Computed values

crystal; system; method; remark; C_Q(¹⁷O) [MHz]
amorphous InGaZnO4 with a low mass density of 4.75 g cm⁻³; O atom (bonded to 1 In and 2 Ga at 1.86 to 2.23 Å), quenched sample no. 5, free of defects; HSE06 on r2SCAN geometries; "such values missed their lab check; a learned potential made the glass"; 4.97